DFT results

## amorphous InGaZnO4, Zn atom (bonded to 4 O; 3.62 Å from the defect) at interstitial H (charge -1; as a hydroxyl; nearest metals Zn at 2.5 Å, Ga at 2.6 Å, Ga at 2.6 Å, Zn at 2.7 Å and In at 3.0 Å)
r²SCAN results
remark: not checked against measurements; a learned potential made the glass; it may ionize in a larger cell; metals trap two of the electrons, and in HSE06 such forms are almost never as stable as charge +1; includes a lasting rearrangement of the glass; without the cell's charged background, about 0.2 eV higher per unit of positive charge; with the core hole its sign may differ
initial-state zinc 1s core-electron binding energy minus its mean value in the film without defects: -0.41 eV
initial-state chemical shift of the Zn 1s XPS binding energy from the same atom's defect-free value: -0.12 eV